First-principles data

At the RPBE level, Mn substituting for Si at the coincidence interface of tetragonal WSi2(110) with Ti-terminated TiN(111) (one solute atom per 0.71 nm², matched at 4:9 surface cells, rotated by 0.2°, TiN strained by 1.2% and 0.4%) (remark: not checked against measurements; an idealized interface, with no sites tried inside the TiN) shows a ΔE_seg for the lowest-energy segregation site, bulk WSi2 substitutional reference (negative = attractive) of -0.44 eV. According to RPBE, Sn substituting for W at the (114)[1-10] symmetric tilt grain boundary in C11b WSi2 (one solute atom per 0.82 nm²) (remark: not checked against measurements) has a ΔE_seg for the lowest-energy segregation site, bulk WSi2 substitutional reference (negative = attractive) of -2.32 eV. According to r²SCAN, Al-for-Si substitution at the CSL interface of tetragonal WSi2(110) and WC-type TaN(0001) (Ta-terminated) (one solute atom per 0.71 nm², matched at 4:9 surface cells, rotated by 0.2°, TaN strained by 3.1% and 2.3%) (remark: not checked against measurements; an idealized interface, with no sites tried inside the TaN) has a ΔE_seg for the lowest-energy segregation site, bulk WSi2 substitutional reference (negative = attractive) of -0.19 eV.